Calculated properties

Compound; Space group; System; Theory; Remark; Result
gaseous BHFCl; -; name: chlorofluoroborane; binary-encounter-Bethe (BEB) theory on G0W0 levels//ωB97X-D3(BJ); not checked against measurements; "total ionization cross section at an incident electron energy of 200 eV 5.06 Å²; total ionization cross section at an incident electron energy of 500 eV 3.07 Å²; total ionization cross section at an incident electron energy of 1000 eV 1.89 Å²"
bare (10-10) β-Si3N4; -; "surface Si atom (bonded to 3 N, and to Br of the adsorbate; 0.4 Å above the adsorbate-free surface's top heavy atom) beside reacted HBr (split into Br (on Si) and H (on N)), adsorption density 0.76 nm⁻²"; r²SCAN ΔSCF on r²SCAN+rVV10 geometries; "its lab check passed, but had no case like this; other products may be lower"; "binding energy E_b of the silicon 2p3/2 level with respect to the vacuum level of the surface without adsorbates (calibrated to one measured line) 108.01 eV; E_B(Si 2p3/2) − E_B(substrate Si 2p3/2) 0.62 eV; initial-state contribution to the substrate-referenced silicon 2p3/2 binding-energy shift 0.59 eV; Si 2p3/2 XPS shift due to final-state effects, measured from the substrate's own peak 0.03 eV"
polar orthorhombic (Pca21) Hf0.75Zr0.25O2 with Mg on 3.12% of the cation sites and compensating vacancies on 1.56% of the O sites; -; stress-free, one quasi-random Hf23Zr8MgO63 cell, uniform polarization reversal with the polar and spacer layers swapping roles; r²SCAN+rVV10; not checked against measurements; "ΔE(reversed − initial), same dopant site occupancy 19.1 meV per formula unit; half of the polarisation reversal 2P_s along the c-axis 50.7 μC/cm2"
all-amorphous HfO2-on-InGaZnO4 stack; -; "O atom (bonded to 1 H at 0.98 Å and 2 Ga at 1.86 to 1.90 Å; bonded to the added H; 4.2 Å into the amorphous InGaZnO4 from the interface) at a Ga vacancy with added 2 H (charge +2; spin moment 1 μB; 2.3 Å into the amorphous InGaZnO4 from the interface) in a stack"; r²SCAN ΔSCF on HSE06 geometries; "atoms' shifts narrowly missed their lab check; one small model of the interface; the mean of any spin-split line; includes a wider rearrangement of the stack; atoms move off their sites"; E_B(O 1s, with defect) − E_B(O 1s, same atom without defect) 1.62 eV
amorphous indium-gallium oxide (1:2 In:Ga); -; "Ga atom (bonded to 4 O; 3.09 Å from the defect) at an O vacancy (charge +2; the missing O was bonded to 1 In and 2 Ga; nearest metals Ga at 2.0 Å, Ga at 2.3 Å, In at 2.5 Å, Ga at 2.9 Å and Ga at 3.1 Å)"; LAK on r²SCAN geometries; "such values missed their lab check; a learned potential made the glass"; ⁷¹Ga quadrupolar coupling constant C_Q -15.6 MHz
hydrogen interstitial (H_i) in the vicinity of the SiO2–4H-SiC(1-100) interface; -; on the a-SiO2 side, 1.7 Å from interface 1, bonds to O: 1 at charge +1, 1 at charge -1; HSE06; "one site in one model; shallow levels aren't counted; its rebonding leaves an atom further out short of a bond; involves a charge that breaks a bond of the interface's own; the H stays a proton, with its electrons on the stack's own atoms"; "thermodynamically stable charge state with E_F at the 4H-SiC valence band maximum 1 e; lowest-formation-energy charge state at the 4H-SiC conduction band minimum -1 e"
amorphous In-Ga-Zn oxide (In:Ga:Zn = 2:1:3); -; "O atom (neighbours Zn at 1.98 Å (which has 4 O), Zn at 2.00 Å (5 O), Zn at 2.08 Å (4 O), In at 2.18 Å (5 O); 2.71 Å from the defect) at an O vacancy (charge +2; the missing O was bonded to 2 In and 1 Zn; nearest metals Zn at 2.3 Å, In at 2.3 Å, In at 2.8 Å, In at 3.1 Å and In at 3.2 Å)"; LAK on r²SCAN geometries; "such values missed their lab check; a learned potential made the glass"; "¹⁷O quadrupole coupling constant (C_Q) 1.86 MHz; η_Q 0.56"
α-cristobalite SiO2(101) with 4.9 single silanols per nm²; -; "band of the bend of OH bonded to Si (mixed with the Si-O stretch of OH bonded to Si; motion of the slab's own bonds; the higher in wavenumber of 2 such; 2 modes per cell) at the reacting site before the step O-SiMe3* + SiCl4 → O-SiCl3* + SiMe3Cl (earlier: SiMe3(NMe2) binds at O-H and loses NMe2 as HNMe2), 1.6 nm² cell"; r²SCAN+rVV10; such values missed their lab check in r2SCAN+rVV10; "harmonic vibrational frequency of the band's lowest mode 964 cm⁻¹; highest harmonic normal-mode frequency within the band 984 cm⁻¹"
clean W(110); -; "C atom (bonded to 3 H and C; one of 4 alike) of intact adsorbed SiH3(NiPr2), adsorption density 0.88 nm⁻²"; PBEsol ΔSCF on r²SCAN+rVV10 geometries; "not checked against measurements; partly dissociated, with a bond stretched by over 18%; at best metastable, as a reacted form is lower; the hole is probably overscreened in this small cell"; work-function-corrected C 1s BE shift (adsorbate-free surface Φ added) relative to C bonded to 3 H and C in gas-phase SiH3(NiPr2) -0.40 eV
fluorinated rutile GeO2(110), with 5.6 terminal F and 5.6 bridging F per nm², after replacing 0.9 O per nm² by 2 F each; -; reaction O(surface) + F2(g) → 2 F(surface) + 1/2 O2(g), 1.07 nm² cell; RPBE//r²SCAN+rVV10; "not checked against measurements; a rebuilt layer, which a real surface needn't reach; sensitive to the slab's thickness"; ΔE_r averaged over coverage from 0 to this value -3.06 eV
hexagonal WC; P-6m2; Zr_W defect; RPBE on r²SCAN geometries; "not checked against measurements; may not be converged with the cell's size"; solution energy of Zr relative to bulk Zr and bulk W 1.03 eV
cleavage of the AsH2–NiPr2 bond in gas-phase AsH2(NiPr2); -; -; r²SCAN-D4//ωB97X-D3(BJ); not checked against measurements; bond dissociation energy at 0 K 1.90 eV